{"formula": "4H-silicon carbide", "case": "La-for-C substitution (La_C), 4H polytype, hexagonal (h) C site, charge +3, La relaxed off the site, no free-carrier scattering, 1e20 defects/cm³, averaged over directions", "xc": "r²SCAN + T-matrix and Boltzmann transport", "remark": "this method missed its lab check on dopants that give free carriers; the defect's scattering is probably a little low", "kL (T = 200 K) [W/mK]": 142, "kL (T = 400 K) [W/mK]": 81.5, "kL (T = 600 K) [W/mK]": 62.3}